crystal  symmetry  system  theory  remark  result
Cd2Pb3S5  I4/mmm  +1.5% biaxial strain in the (100) plane  PET-OMat-S (machine-learned potential)  -  strain energy 3.320 meV/atom; average in-plane normal stress (+ tensile, − compressive) 1.421 GPa
Co5AlCu  I4mm  +1.6% biaxial strain in the (001) plane, other dimensions held  EAM (force field)  doubtful: it relaxed to a cell whose proportions differ from the given one's by over 8%  strain energy 4.499 meV/atom; average in-plane normal stress (+ tensile, − compressive) 3.686 GPa
dichromium boride (Cr2B)  Fddd  +3% uniaxial strain along [100]  r2SCAN  -  strain energy 12.60 meV/atom; uniaxial stress (+ tensile, − compressive) 14.46 GPa
Ti4AuC2As  P-6m2  +3% uniaxial strain along [11-20]  PET-OMat-S (machine-learned potential)  -  strain energy 6.020 meV/atom; uniaxial stress (+ tensile, − compressive) 4.801 GPa
VRu3  P63/mmc  +5.4% shear strain between [0001] and [11-20]  PET-OMat-S (machine-learned potential)  -  strain energy 10.79 meV/atom; τ_shear 4.554 GPa
BaLa2Ir  R-3m  +1% biaxial strain in the (0001) plane  PET-OMat-S (machine-learned potential)  -  strain energy 1.393 meV/atom; average in-plane normal stress (+ tensile, − compressive) 0.538 GPa
Pd4RhSc5  P4/mmm  -1% biaxial strain in the (100) plane  r2SCAN  doubtful  strain energy 2.298 meV/atom
Ta3B4  Immm  +4.5% shear strain between [100] and [001]  PET-OMat-S (machine-learned potential)  -  strain energy 13.55 meV/atom; τ_shear 9.349 GPa
low-temperature monoclinic barium bismuth oxide  P2_1/c  +1% biaxial strain in the (001) plane  r2SCAN  -  strain energy 2.092 meV/atom; average in-plane normal stress (+ tensile, − compressive) 2.297 GPa
AlCo2Mn  Fm-3m  +1.5% biaxial strain in the (001) plane  PET-OMat-S (machine-learned potential)  -  strain energy 4.675 meV/atom; average in-plane normal stress (+ tensile, − compressive) 4.271 GPa
β-tantalum heminitride  -  -2.4% uniaxial strain along [1-100]  PBEsol  doubtful  strain energy 8.198 meV/atom
Zn7PbO8  P3m1  +4.5% biaxial strain in the (0001) plane  r2SCAN  doubtful  strain energy 29.82 meV/atom
NiCoSi4  Pmmn  -3% biaxial strain in the (100) plane  GFN1-xTB (tight binding)  doubtful: it relaxed to a cell whose proportions differ from the given one's by over 8%  strain energy 14.06 meV/atom; average in-plane normal stress (+ tensile, − compressive) -5.887 GPa
Al2Ga5P4Sb3  R3m  +1.2% biaxial strain in the (10-10) plane  PBEsol  -  strain energy 2.694 meV/atom; average in-plane normal stress (+ tensile, − compressive) 1.501 GPa
PtZrSi  Pnma  +1.2% uniaxial strain along [100]  r2SCAN+SOC  -  strain energy 1.664 meV/atom; uniaxial stress (+ tensile, − compressive) 2.714 GPa
SnVS3Se  Ima2  -1% biaxial strain in the (001) plane  PET-OMat-S (machine-learned potential)  -  strain energy 0.798 meV/atom; average in-plane normal stress (+ tensile, − compressive) -0.574 GPa
AlGa4In2Sb7  R3m  +1.5% biaxial strain in the (11-20) plane  PET-MAD-S 1.6 (machine-learned potential)  -  strain energy 4.047 meV/atom; average in-plane normal stress (+ tensile, − compressive) 1.386 GPa
Ir6Y2B  Fm-3m  -1% biaxial strain in the (001) plane  PET-MAD-S 1.6 (machine-learned potential)  -  strain energy 3.812 meV/atom; average in-plane normal stress (+ tensile, − compressive) -4.069 GPa
CaGe2O5  P-1  -0.75% biaxial strain in the (001) plane  r2SCAN  -  strain energy 1.306 meV/atom; average in-plane normal stress (+ tensile, − compressive) -2.093 GPa
Ta2ScLuO8  P2  -0.75% biaxial strain in the (100) plane  MACE-MPA-0 (machine-learned potential)  -  strain energy 0.874 meV/atom; average in-plane normal stress (+ tensile, − compressive) -1.515 GPa
La4ZnCdAs8  I-42m  +0.5% uniaxial strain along [100]  PET-OMat-S (machine-learned potential)  -  strain energy 0.214 meV/atom; uniaxial stress (+ tensile, − compressive) 0.524 GPa
antiperovskite SnCa3O  Pm-3m  +0.75% uniaxial strain along [111]  PBEsol  -  strain energy 0.426 meV/atom; uniaxial stress (+ tensile, − compressive) 0.924 GPa
Ru3VNbSi2  R3m  +3% biaxial strain in the (0001) plane  r2SCAN  doubtful  strain energy 33.21 meV/atom
Ga4Se3S  P6_3mc  +2.4% uniaxial strain along [1-100]  MACE-MPA-0+D3(BJ) (machine-learned potential)  -  strain energy 3.483 meV/atom; uniaxial stress (+ tensile, − compressive) 1.889 GPa